DFT results

Formula	System	Functional	Remark	Result
Si–C bond cleavage by aqueous HF2⁻ in the low-k organosilicate cluster model Si(OH)3-CH3	microsolvated by 2 extra waters, 1 mol/L etchant, associative route	ωB97M-V/SMD//B3LYP-D4	this method missed its lab check	effective activation Gibbs energy at 25 °C (maximum rise above the lowest preceding minimum, reactants included) 149.6 kJ/mol; log10 of the Eyring rate constant per bond (s⁻¹) at 25 °C and 1 M etchant -13.4; log_10 of the per-bond second-order Eyring rate constant (M⁻¹ s⁻¹) at 25 °C in the dilute limit -13.4
breaking of the Si-N bond by HF2⁻(aq) in SiN_x modeled as the cluster Si(OH)3-NHSiH3	etchant at 1 mol/L, no additional explicit waters, associative path	LC-ωPBE-D3(BJ)/SMD//B3LYP-D4	this method missed its lab check; with so few waters the barrier may be far off; ωB97M-V's Si-N barriers are far below those from measured etch rates	effective activation Gibbs energy at 25 °C (maximum rise above the lowest preceding minimum, reactants included) 42.2 kJ/mol; log10 of the Eyring rate constant per bond (s⁻¹) at 25 °C and 1 M etchant 5.4
the aqueous oxidation of the Ge-Ge bond of Ge(OGeH3)3-GeH3 (a cluster model of germanium under its native oxide) by HO2⁻	3 further explicit waters, etchant at 1 mol/L, an alternative to the lowest path found, multistep oxidation	ωB97M-V/C-PCM//B3LYP-D4	this method missed its lab check; rough, as a constrained structure stands in for a saddle; ωB97M-V's barriers for Ge and SiGe are far above those from measured etch rates	effective activation Gibbs energy at 25 °C (maximum rise above the lowest preceding minimum, reactants included) 76.9 kJ/mol
oxidative attack of H2SO5 on the Ge–Si bond of the GeH(SiH3)(OH)–SiH3 cluster model of SiGe in water	+3 explicit H2O, [etchant] = 1 mol/L, preassociated, alternative to the lowest path, stepwise oxidation	r2SCAN-D4/SMD//B3LYP-D4	this method missed its lab check; ωB97M-V's barriers for Ge and SiGe are far above those from measured etch rates	effective activation Gibbs energy at 25 °C (maximum rise above the lowest preceding minimum, reactants included) 68.4 kJ/mol